Q: What does PBEsol on HSE06 geometries give for gallium-site cadmium (Cd_Ga) in β-Ga₂O₃ (C2/m, no. 12) (charge +1, spin 1, on the Ga site with 6 O at a mean 2.00 Å, about Cs symmetry)?
A: The net unpaired spin on all cadmium atoms combined is 0.21 electrons, the net unpaired spin on all gallium atoms combined is -0.01 electrons and the net unpaired spin on all oxygen atoms combined is 1.80 electrons.